[MACE-MPA-0 (machine-learned potential)] V2Nb5 (space group R-3m): wavenumber of the lowest-lying optical phonon at the Brillouin zone centre (negative if imaginary) = 107.4 cm^-1